Computed values

Within PBEsol, In2PAs [R3m, no. 160] (+2% uniaxial strain along [11-20]) is found to have a volume of 27 Å³/atom.